DFT results

Formula & Case & Theory & Remark & Result \\
\hline
dissociation of adsorbed SiHCl3 into adsorbed SiCl3 and H on the Si-terminated C54-TiSi2(111) surface precovered with 8.8 CH3/nm² & 1.36 nm² surface supercell & r²SCAN+rVV10//rev-vdW-DF2 & the same calculation in rev-vdW-DF2 missed its lab check on clean surfaces' barriers; the barrier may be too high, as the path starts above the reactants' lowest state; the surface itself rearranges; the layer rearranges into a higher form than its reference, and a lower one may exist; may include a further rebuilding of the surface; a lower path, on which other bonds change too, may exist; the barrier may be too low, as DFT didn't follow the whole path & ETS relative to the gas-phase reactant 1.40 eV \\
Cl loss from Si2Cl6* to form SiCl2SiCl3* and Cl* on the Si-terminated (112) facet of tetragonal-phase MoSi2 already carrying 16.9 Si adatoms per nm² & 1.24 nm² surface supercell & rev-vdW-DF2 & this method missed its lab check on clean surfaces' barriers; the layer has a lower arrangement that the search missed; the surface itself rearranges; counts from the reactant's rearranged layer; DFT didn't follow the whole path & ETS relative to the gas-phase reactant -0.44 eV \\
the reaction HCOOH* → HCOO* + H* on Mo(321) precovered with 1.2 C6H6 per nm² & 1.67 nm² cell & optB88-vdW//rev-vdW-DF2 & the same calculation in rev-vdW-DF2 missed its lab check on clean surfaces' barriers; any barrier to entering the layer is left out & ETS relative to the gas-phase reactant -1.31 eV \\
acac loss from adsorbed Ru(acac)2(CO)2, giving Ru(acac)(CO)2* and acac*, over Ru(10-15) at a precoverage of 4.1 CH3 per nm² & 1.69 nm² cell, acac: acetylacetonate & rev-vdW-DF2 & this method missed its lab check on clean surfaces' barriers; any barrier to entering the layer is left out; DFT didn't follow the whole path & ETS relative to the gas-phase reactant -1.96 eV \\
the reaction CH3CH2I* → C2H5* + I* on Rh(111) precovered with 3.0 PF3 per nm² & 1.01 nm² cell & rev-vdW-DF2 & this method missed its lab check on clean surfaces' barriers; any barrier to entering the layer is left out & ETS relative to the gas-phase reactant -0.85 eV \\
reaction Ru(acac)2(CO)2* → Ru(acac)2(CO)* + CO* on Al-terminated RuAl(100) precovered with 2.5 CH3 per nm² & 1.61 nm² cell, acac: acetylacetonate & rev-vdW-DF2 & this method missed its lab check on clean surfaces' barriers; any barrier to entering the layer is left out & ETS relative to the gas-phase reactant -3.56 eV \\
the reaction Ir(CH2CHCH2)3* → Ir(CH2CHCH2)2* + CH2CHCH2* on Ir(211) precovered with 7.7 NH per nm² & 1.82 nm² cell & RPBE//rev-vdW-DF2 & - & ETS relative to the gas-phase reactant 2.40 eV; transition-state energy relative to that on the clean surface, both referenced to the gas phase 5.10 eV \\
reaction EtCpH* → (EtCp)* + H* on Ni/Si-terminated NiSi(111) precovered with 1.9 (EtCp) per nm² & 1.54 nm² cell, EtCpH: 1-ethylcyclopentadiene & r²SCAN+rVV10//rev-vdW-DF2 & the same calculation in rev-vdW-DF2 missed its lab check on clean surfaces' barriers; any barrier to entering the layer is left out & ETS relative to the gas-phase reactant -1.42 eV \\